DFT results

1. a-SiO2 with 4.1 OH/nm², etch step (*O)2SiF2 + HF(g) → (*O)SiF3 + *OH (HF breaking the Si-O back bond, with a neighbouring group of the surface as the proton's relay), Si site, starting bonds (Å): F 1.58, F 1.58, O 1.59, O 1.61, cell 1.45 nm²: ωB97M-V//r2SCAN+rVV10 with a CCSD(T) cluster correction (remark: r2SCAN+rVV10 missed its lab check on barriers; one patch of a glass that a learned potential made; one site of one small amorphous model; the surface is metastable, as it has a lower form) reaction barrier with respect to the adsorbed reactant 2.65 eV, relative energy of the transition state, with the separated reactants as zero 2.10 eV
2. Si(110) slab with one H adsorbed on each Si atom of the top layer, reaction Si-H* + Si2H6 → Si-SiH3* + SiH4, 1.25 nm² of surface per supercell: ωB97M-V//r2SCAN+rVV10 (remark: r2SCAN+rVV10 missed its lab check on barriers) energy barrier with respect to the adsorbed state 2.69 eV, transition-state level, with the zero of energy at the separated reactants 2.39 eV